DFT results

According to DFT-r2SCAN, Al3Ge3H3Pb2Sr (R3, #146) (remark: doubtful: the cell and its end members may not have kept one structure) has a mixing energy relative to SrAlGeH and PbAlGeH in the P3m1 structure of -0.708 meV atom⁻¹.